crystal & space group & case & functional & remark & result \\
\hline
Be$_5$SSe$_4$ & R3m, no. 160 & - & SevenNet-l3i5+D3(BJ) (machine-learned potential) & - & E$_f$ -0.9 eV atom⁻¹ \\
KCsS & R$\bar{3}$m, no. 166 & - & MACE-MPA-0 (machine-learned potential) & - & c$_{44}$ 11.14 GPa; Poisson's ratio (Voigt–Reuss–Hill average) 0.265; longitudinal wave velocity of the polycrystalline aggregate 3.094 km/s; transverse sound velocity v$_t$ of the polycrystalline aggregate 1.749 km/s; Debye characteristic temperature from elastic data 168.1 K \\
In$_3$BSbPAs$_2$ & Cm, no. 8 & - & PBEsol & - & atomic volume 25 Å3/atom \\
Si$_2$CN$_4$ & Aea2, no. 41 & under uniaxial strain of +1.2% in the [100] direction & r²SCAN+rVV10 & - & atomic volume 13 Å3/atom \\
GaAl$_3$P$_2$As$_2$ & Amm2, no. 38 & under uniaxial strain of -1.6% in the [100] direction & r²SCAN-L & - & atomic volume 21 Å3/atom \\
Al$_2$AuZr$_2$ & P4/mbm, no. 127 & - & r2SCAN & - & atomic volume 19 Å3/atom \\
GaRh$_6$Mo & P4/mmm, no. 123 & - & r2SCAN & - & ρ$_{ph}$(300 K) in the ab plane 14.33 μΩ-cm; c-axis ρ$_e$-ph at 300 K 16.25 μΩ-cm; λ 0.350; electron MFP at 300 K 6.788 nm \\
Al$_2$Sr$_3$As$_4$ & C2/c, no. 15 & +0.75% equibiaxial strain in (100) & PBEsol & without LO-TO splitting & highest Γ-point phonon frequency 340 cm^-1 \\